Crystal, Symmetry, Functional, Result, expt.
RbAg2CrCl8, No. 2, r2SCAN+U+rVV10, hole mass (at 12° from [10−1]) 1.8 m_e; hole mass (at 13° from the normal to the ac plane) 6.2 m_e; hole mass (at 20° from [101]) 49 m_e, -
HfIrPtZn, No. 119, DFT-r2SCAN, reflectance (450 nm) 50 %; reflectance (550 nm) 51 %; reflectance (633 nm) 55 %; reflectance (650 nm) 56 %, -
Ba2CaUS6, No. 14, r2SCAN+rVV10, mean Bader basin volume (Ba) 27.3 Å³; mean Bader basin volume (Ca) 12.9 Å³; mean Bader basin volume (U) 17.0 Å³; mean Bader basin volume (S) 31.2 Å³, -
La3MgCo8, R3m, DFT-r2SCAN, formation energy 0.1 eV per atom, -
MgAuZn11, No. 12, DFT-r2SCAN, reflectance (450 nm) 79 %; reflectance (550 nm) 78 %; reflectance (633 nm) 78 %; reflectance (650 nm) 77 %, -
NbCoIr, P63/mmc, DFT-r2SCAN, unscreened plasma energy of free electrons 3.27 eV; least unscreened plasma energy over polarisations 2.81 eV; lowest plasmon 14.24 eV; sunlight absorbed by an opaque piece 42 %; daylight through a 10 nm film 13 %; width of hyperbolic range 0.00 eV, -
YAuZn, No. 189, DFT-r2SCAN, colour CIELAB (L*) 80; colour CIELAB (a*) -6; colour CIELAB (b*) -1; colour CIELAB (C*) 6, -
NiSeO3, C2/m, r2SCAN+U+rVV10, hole mass (at 3° from a) 4.5 m_e; hole mass (along b) 5.3 m_e; hole mass (at 3° from the normal to the ab plane) 27 m_e, -
InPO4 (indium(III) phosphate), No. 62, GW (G₀W₀@r2SCAN), calculated least direct gap 6.22 eV; quasiparticle weight at valence top 0.80; quasiparticle weight at conduction bottom 0.85; calculated band gap with spin-orbit coupling 6.03 eV; calculated least direct gap with spin-orbit coupling 6.22 eV, "InPO4 (orthorhombic, Cmcm): band gap 4.5 eV"
BaSrYCu4O8, No. 38, DFT-r2SCAN, states at the Fermi level 0.16 per eV per atom, -
CsMnMo2O8, C2/m, DFT-HSE06, calculated least direct gap 3.15 eV, -
RbAgSnTe3, No. 11, r2SCAN+rVV10, plasma frequency 0.55 eV; rms Fermi velocity 2.62 ×10⁵ m/s; resistivity times mean free path 491 ×10⁻¹⁶ Ω m²; lowest plasma frequency 0.20 eV; highest plasma frequency 0.82 eV; resistivity times mean free path along best axis 228 ×10⁻¹⁶ Ω m², -
high-barium disilicate, -, DFT-r2SCAN, shear modulus 34.6 GPa; Young's modulus 86.2 GPa; Poisson ratio 0.24; density 3.72 g/cm³; hydrostatic bulk modulus 55.2 GPa; universal anisotropy index 0.20, BaSi2O5 (Pnma): density 3.73 g/cm³ (given as specific gravity)
SrMnPdAs2, I-4m2, DFT-r2SCAN, "electrons per atom (filled shells, As 4p) 4.1; band centre from the Fermi level (filled shells, As 4p) -3.41 eV", -
LuNiC2, No. 38, DFT-r2SCAN, absorption of a small sphere in water (400 to 700 nm) 15 μm²/μm³; absorption of a small sphere in water (700 to 1350 nm) 7.4 μm²/μm³, -
C12H9Cl2NO4, No. 2, r2SCAN+rVV10, mean Bader basin volume (C) 9.1 Å³; mean Bader basin volume (H) 5.1 Å³; mean Bader basin volume (O) 16.4 Å³; mean Bader basin volume (N) 13.2 Å³; mean Bader basin volume (Cl) 28.7 Å³, -
Fr2MnV2O6Br2, No. 35, r2SCAN+U, Neel temperature 24 K; mean field temperature 63 K; Curie Weiss temperature -66 K; magnon bandwidth 6.5 meV; fastest magnon speed 4.8 km/s, -
CaHf2Ni9, R-3m, DFT-r2SCAN, net spin moment (with spin-orbit coupling) 1.38 μB per formula unit, -
Rb2Co2PtS4, Fmmm, DFT-r2SCAN, volume 23 Å³ per atom, -
Rb3Hg2F7, No. 139, DFT-r2SCAN, "electrons per atom (filled shells, Rb 4p) 6.0; band centre from the valence band top (filled shells, Rb 4p) -8.99 eV; electrons per atom (filled shells, Hg 5d) 9.9; band centre from the valence band top (filled shells, Hg 5d) -4.36 eV; electrons per atom (filled shells, F 2p) 5.8; band centre from the valence band top (filled shells, F 2p) -2.68 eV", -
V2Ir5Pd, No. 38, DFT-r2SCAN, absorption of a small sphere in water (400 to 700 nm) 5.8 μm²/μm³; absorption of a small sphere in water (700 to 1350 nm) 2.4 μm²/μm³, -
Ag6(AsF6)F6, No. 148, DFT-r2SCAN, plasma frequency 0.43 eV; rms Fermi velocity 0.59 ×10⁵ m/s; resistivity times mean free path 164 ×10⁻¹⁶ Ω m²; lowest plasma frequency 0.29 eV; highest plasma frequency 0.49 eV; resistivity times mean free path along best axis 130 ×10⁻¹⁶ Ω m², -
MgRhPt, No. 74, DFT-r2SCAN, interband ε2 (0.5 eV) 113; interband ε2 (0.75 eV) 80; interband ε2 (1 eV) 58; interband ε2 (1.25 eV) 39; interband ε2 (1.5 eV) 34; interband ε2 (2 eV) 20, -
Ca2Bi2Se5, No. 164, r2SCAN+rVV10, electron mass (in the ab plane) 0.21 m_e; electron mass (along c) 1.1 m_e, -
double perovskite Ca2FeOsO6, No. 14, r2SCAN+U, shear modulus 84.8 GPa; Young's modulus 220 GPa; Poisson ratio 0.30; density 6.16 g/cm³; hydrostatic bulk modulus 180 GPa; universal anisotropy index 0.08, -
Ca4Zn2In, No. 166, DFT-r2SCAN, permittivity at 633 nm (ε1) -7.5; permittivity at 633 nm (ε2) 7.7, -
BaRh4P2, No. 136, DFT-r2SCAN, colour CIELAB (L*) 82; colour CIELAB (a*) 0.00; colour CIELAB (b*) 4; colour CIELAB (C*) 4, -
RbTbGeBr6, No. 149, r2SCAN+rVV10, distance to the next valence band 0.90 eV, -
CrRh6Ir2, No. 12, DFT-r2SCAN, states at the Fermi level 1.08 per eV per atom, -
BaMg2InGe, I4mm, DFT-r2SCAN, field gradient Vzz (Ba) 5.00 ×10²¹ V/m²; field gradient's asymmetry (Ba) 0.00; quadrupole coupling size (Ba) 28.5 MHz; highest NQR line (Ba) 14.3 MHz; field gradient Vzz (Mg) -0.64 ×10²¹ V/m²; field gradient's asymmetry (Mg) 0.79, -
K3AgU2S6, No. 12, r2SCAN+rVV10, plasma frequency 0.36 eV; rms Fermi velocity 1.15 ×10⁵ m/s; resistivity times mean free path 451 ×10⁻¹⁶ Ω m²; lowest plasma frequency 0.08 eV; highest plasma frequency 0.48 eV; resistivity times mean free path along best axis 261 ×10⁻¹⁶ Ω m², -
NpPu2F8, C2/m, DFT-HSE06, calculated gap of one spin 4.04 eV, -